{"formula": "hydrogen-passivated Si₀.₅Ge₀.₅(100)-2×1 surface with a single H bonded to every dimer atom", "case": "etch step (*Si)2(*SiH)Ge(OH) + H2O(g) → (*Si)(*SiH)Ge(OH)2 + *SiH (H2O breaking the Ge-Si back bond), Ge center, neighbors before reaction O (1.81 Å), Si (2.40 Å), Si (2.42 Å) and Si (2.46 Å), scission of the 2.42 Å bond, 1.22 nm² cell", "xc": "HSE06-D3(BJ)//r²SCAN+rVV10", "remark": "r2SCAN+rVV10 missed its lab check on barriers; one random arrangement of the alloy", "ΔE‡ relative to the adsorbed reactants [eV]": 1.85, "transition-state energy relative to the separated reactants [eV]": 1.39, "backward activation energy E_a,b [eV]": 0.95}
{"formula": "dried a-SiO₂ substrate with strained Si exposed at the surface and free OH at 1.4 groups/nm²", "case": "reaction GeCl4 → GeCl3* + Cl*, 1.45 nm² surface unit cell", "xc": "optB88-vdW//r²SCAN+rVV10", "remark": "r2SCAN+rVV10 missed its lab check on barriers; one patch of a glass that a learned potential made; the slab has a lower form", "transition-state energy relative to the adsorbed state [eV]": 0.61, "transition-state energy relative to the separated reactants [eV]": -0.14}
{"formula": "clean Ru(0001)", "case": "reaction BuCHCH2 → C6H11* + H* (by C-H scission; BuCHCH2 = 1-hexene), 1.01 nm² surface unit cell", "xc": "rev-vdW-DF2//r²SCAN+rVV10", "remark": "r2SCAN+rVV10 missed its lab check on barriers", "transition-state energy relative to the adsorbed state [eV]": 0.26, "transition-state energy relative to the separated reactants [eV]": -1.50}
{"formula": "amorphous Al2O3 with 7.2 OH per nm²", "case": "reaction O-H* + TiCl4 → O-TiCl3* + HCl, 1.11 nm² cell", "xc": "ωB97M-V//r²SCAN+rVV10", "remark": "r2SCAN+rVV10 missed its lab check on barriers; one patch of a glass that a learned potential made; other bonds change too; the slab has a lower form", "transition-state energy relative to the adsorbed state [eV]": 0.59, "transition-state energy relative to the separated reactants [eV]": -1.12}